Simulation summary

Q: What does r2SCAN+U give for Zn2MnTa2O8 (No. 15)?
A: The mean Bader charge (Zn) is 1.36 e, the mean Bader charge (Mn) is 1.62 e, the mean Bader charge (Ta) is 2.98 e and the mean Bader charge (O) is -1.29 e.

Task: estimate the DFT (r2SCAN) result for Y3Cu2Au (No. 164).
Answer: resistivity times mean free path along worst axis 15.4 ×10⁻¹⁶ Ω m²

Q: What does DFT (r2SCAN) give for La3CuGeS7 (No. 173)?
A: The distance to the next valence band is 0.00 eV.

Q: What does DFT (r2SCAN) give for Ba2Pd2Au15 (No. 166)?
A: The states at the Fermi level is 0.28 per eV per atom.

Q: What does r2SCAN+U give for GaCrF5 (C2/c)?
A: The energy above hull is 60 meV/atom and the density is 4.02 g/cm³.

Q: What does DFT (r2SCAN) give for SrMg22Zn6 (No. 225)?
A: The volume is 22.2 Å³ per atom.

Q: What does DFT (r2SCAN) give for Ag3Ga2 (No. 62)?
A: The permittivity at 633 nm (ε1) is -27 and the permittivity at 633 nm (ε2) is 18.

Q: What does DFT (r2SCAN) give for LaMgPd2Zn2 (No. 164)?
A: The interband ε2 (0.5 eV) is 64, the interband ε2 (0.75 eV) is 50, the interband ε2 (1 eV) is 43, the interband ε2 (1.25 eV) is 28, the interband ε2 (1.5 eV) is 26 and the interband ε2 (2 eV) is 11.

Q: What does DFT (r2SCAN) give for BaPdAuIn2 (P4/nmm)?
A: The mean Bader basin volume (Ba) is 27.2 Å³, the mean Bader basin volume (Pd) is 24.3 Å³, the mean Bader basin volume (Au) is 30.8 Å³ and the mean Bader basin volume (In) is 22.8 Å³.

Task: estimate the DFT (r2SCAN) result for YGa4 (No. 74).
Answer: field gradient Vzz (Y) 1.05 ×10²¹ V/m² and field gradient's asymmetry (Y) 0.03

Q: What does DFT (r2SCAN) give for TiNbZnIn (No. 47)?
A: The permittivity at 633 nm (ε1) is 1.8 and the permittivity at 633 nm (ε2) is 18.

Task: estimate the DFT (r2SCAN) result for Mg6CuAg (No. 139).
Answer: states at the Fermi level 0.29 per eV per atom

Task: estimate the DFT (r2SCAN) result for MgZnZrO4 (No. 74).
Answer: shear modulus 74.4 GPa, Young's modulus 192 GPa, Poisson ratio 0.29, density 4.95 g/cm³, hydrostatic bulk modulus 151 GPa and universal anisotropy index 0.52

Q: What does DFT (r2SCAN) give for Ru2GeSi (No. 123) (remark: metallic, and in good metals electrons carry most of the heat)?
A: The bulk over shear modulus is 2.54, the longitudinal sound speed is 6.35 km/s, the transverse sound speed is 3.22 km/s, the mean sound speed is 3.61 km/s, the Debye temperature is 457 K and the minimum lattice thermal conductivity is 1.3 W/(m K).

Q: What does DFT (r2SCAN) give for MgIr2Al (No. 123)?
A: The permittivity at 633 nm (ε1) is 1.6 and the permittivity at 633 nm (ε2) is 12.

Task: estimate the hybrid DFT (HSE06) result for BaAg2IrF8 (P2/m).
Answer: theoretical least direct gap 1.66 eV